According to r2SCAN, neutral scandium on the ruthenium site (site 2 of 3) in Sc₆Ru₅Fe in No. 71 (simulation box of 24 atoms) has a near-Fermi-level density of states (DOS, window half-width ≈ 0.4 eV) of 0.596 states/eV per atom, a spin polarization near the Fermi level of -14.27 %, a cell spin magnetic moment of 4.448 μ_B and a maximum local spin moment of 2.718 μ_B. At the LDA level, the In₄AlAs₂Sb₃ (100) surface in No. 44 (6.6 Å thin film) (remark: doubtful: it includes the strain energy of another functional's geometry) shows a γ_surf of 0.64 J/m^2. At the PBEsol level, a neutral Ni vacancy in SrVNiAs2 in I-4m2 (25-atom cell) shows a near-Fermi-level density of states (DOS, window half-width ≈ 0.4 eV) of 0.552 states/eV per atom, a spin polarization near the Fermi level of 42.08 %, a cell spin magnetic moment of 4.932 μ_B and a maximum local spin moment of 1.091 μ_B. At the HSE06 level, a (110) film of La5AgZn4 (about 8 Å thick, with Cu for the outermost Ag) shows a near-Fermi-level density of states (DOS, window half-width ≈ 0.2 eV) of 0.661 states/eV per atom.